Calculated properties

diffusion of the Co self-interstitial along the coincidence interface of B20 CoSi(001) with N-terminated TiN(111), surface cell ratio 6:15, misorientation 0°, ε1 = 1.5% and ε2 = -2.4% in TiN by DFT-PBEsol (remark: the same calculation in r2SCAN missed its lab check; an idealized interface; not relaxed in its magnetic state; the interface was relaxed in a higher electronic state) -> energy of the defect at the boundary minus that of the same defect in bulk CoSi -4.99 eV
diffusion of the Co vacancy along the coincidence interface of B20 CoSi(001) with Ta-terminated WC-type TaN(0001), surface cell ratio 8:21, misorientation 0°, ε1 = -0.5% and ε2 = -1.5% in TaN by DFT-r2SCAN (remark: this method missed its lab check; an idealized interface; the host has moments that may be an artifact; not relaxed in its magnetic state; the interface was relaxed in a higher electronic state) -> energy of the defect at the boundary minus that of the same defect in bulk CoSi -0.38 eV